First-principles data

compound  space group  case  theory  remark  result
ThPt2Si2 (thorium platinum silicide)  P4/nmm  -  DFT (r2SCAN)  -  closest Pt–Si contact distance 2.44 Å; closest Th–Si contact distance 3.24 Å
Nd3CuSnS7 (neodymium copper tin sulfide)  P6_3  (10-10) face, terminated by half a plane of Cu over S, from the bulk band edges  DFT (r2SCAN)  4f levels left out  E_vac − E_VBM 5.71 eV
LaY3O6  C2  self-trapped hole  DFT (r2SCAN)  -  trapping energy 0.58 eV; height of the level above the top of the valence band 1.55 eV; energy cost of the lattice distortion 0.97 eV
alpha-quartz SiO2  P3221  C on Si's site next to a vacancy of O  DFT (r2SCAN)  C_Si–v_O(0) may not be converged; C_Si–v_O(0) has rearranged away from the named sites  pair binding energy (positive if bound) for (C_Si-V_O)^× from C_Si^× + V_O^× 0.74 eV
Sm3InS6 (samarium indium sulfide)  Pnnm  (100) face, terminated by half a plane of S over S, from the bulk band edges  DFT (r2SCAN)  4f levels left out  conduction band minimum below the vacuum level 4.78 eV
AlCuSTe  Cc  silicon on the aluminum site (Si_Al)  hybrid DFT (HSE06)  further charges may be stable  transition level ε(+1/−1) measured from the VBM 1.58 eV; transition level ε(+1/−1) measured down from the CBM 0.90 eV
FeSi0.5Co0.5  Pm-3m  configurationally random alloy  DFT (r2SCAN)  -  average magnitude of the local Fe spin moment (atomic spheres) 2.22 Bohr magnetons; average magnitude of the local Co spin moment (atomic spheres) 2.04 Bohr magnetons; average magnitude of the local Si spin moment (atomic spheres) 0.07 Bohr magnetons
Sr2Fe3O3Se2  Pbam  (010) surface, ending in Se over Sr, from the bulk band edges  DFT (r2SCAN)  -  conduction band minimum below the vacuum level 2.37 eV
BeCu2Se4Si  I-42m  nickel on the copper site (Ni_Cu)  r2SCAN with HSE06 band edges  further charges may be stable  acceptor ionization energy (0/−1) 1.47 eV; transition level ε(0/−1) measured down from the CBM 0.23 eV
MgHg3Te4 (magnesium mercury telluride)  P-43m  magnesium monovacancy (V_Mg)  r2SCAN+rVV10 with HSE06 band edges  further charges may be stable  transition level ε(+2/0) measured from the VBM 0.10 eV; transition level ε(+2/0) measured down from the CBM 0.67 eV; transition level ε(0/−2) measured from the VBM 0.28 eV; transition level ε(0/−2) measured down from the CBM 0.49 eV
PtSnSe4 (platinum tin selenide)  C2/m  -  r2SCAN+rVV10  -  E_exf per unit area 22.0 meV Å⁻²; E_exfoliation 90 meV/atom; ionisation energy I of the free-standing layer 5.76 eV
Cd2P4SiSn  I-4  lithium on the cadmium site (Li_Cd), 2c position, (x, y, z) = (0, 0.5, 0.25), growth chemical potentials minimizing the defect's E_form  r2SCAN with HSE06 band edges  -  defect formation energy with EF halfway between the VBM and CBM 0.29 eV
γ-O2Te  P2_12_12_1  lithium interstitial (Li_i)  r2SCAN with HSE06 band edges  further charges may be stable  transition level ε(+1/0) measured from the VBM 3.33 eV; donor ionization energy (+1/0) 0.91 eV
ZnP4 (zinc phosphide)  P4_12_12  oxygen on the phosphorus site (O_P), 8b site (0.01, 0.9, 0.13)  r2SCAN with HSE06 band edges  further charges may be stable  transition level ε(+1/−1) measured from the VBM 0.80 eV; transition level ε(+1/−1) measured down from the CBM 0.75 eV
Ba2YTaO6  Fm-3m  (100) surface, ending in O over 2 Ba, from the bulk band edges  DFT (r2SCAN)  -  E_vac − E_VBM 4.32 eV
Be2Cl6Te7  Pnnm  sulfur on the chlorine site (S_Cl), site multiplicity 8, Wyckoff letter h, frac. coords 0.14 0.15 0.15  r2SCAN+rVV10 with HSE06 band edges  -  unpaired electron number in the q = +1 state 0.00; unpaired electron number in the q = 0 state 1; unpaired electron number in the q = -1 state 0.00
SrAl2S4 (strontium aluminum sulfide)  Fddd  sulfur self-interstitial (S_i)  hybrid DFT (HSE06)  further charges may be stable  transition level ε(+2/0) measured from the VBM 0.66 eV; transition level ε(+2/0) measured down from the CBM 4.16 eV; transition level ε(0/−2) measured from the VBM 2.64 eV; transition level ε(0/−2) measured down from the CBM 2.17 eV
Pd2RhTe4 (palladium rhodium telluride)  C2/m  (110) face, terminated by Te over Pd  DFT (r2SCAN)  -  mean in-plane tensile surface stress 0.9 N/m
Sc2HfAlC  P4/mmm  (001) surface, ending in Sc2C over HfAl  DFT (r2SCAN)  -  work function 3.42 eV
AgMg2InSe4  Cm  Li on Mg's site, site 2a at 0.23 0 0.58, in the growth that favours it most  r2SCAN+rVV10 with HSE06 band edges  -  defect formation energy with EF halfway between the VBM and CBM 0.25 eV
ScHf3S6  C2/m  (001) surface, ending in 3 S over ScHf2  DFT (r2SCAN)  -  work function 5.09 eV
AsTe2  Pnma  -  r2SCAN+rVV10  -  interlayer distance in the bulk crystal 5.02 Å; distance of closest approach between atoms of different layers 3.76 Å
Ba2LaO6Sb  R-3  antimony monovacancy (V_Sb), at the chemical potential limit most favorable to the defect  r2SCAN with HSE06 band edges  further charges may be stable  E_f(q = +3, EF = E_VBM) 1.59 eV; E_f(q = +2, EF = E_VBM) 2.86 eV; E_f(q = +1, EF = E_VBM) 4.47 eV; E_f(q = 0, EF = E_VBM) 6.51 eV; E_f(q = -1, EF = E_VBM) 8.54 eV; E_f(q = -2, EF = E_VBM) 11.14 eV
Y3MgZn4  R-3m  (10-11) surface, ending in Zn over Mg and, on the other side, ending in Y over Zn, Y, Zn and Y  DFT (r2SCAN)  -  average surface formation energy 1.31 J/m2; azimuthally averaged mean surface stress (tensile > 0) 0.8 N/m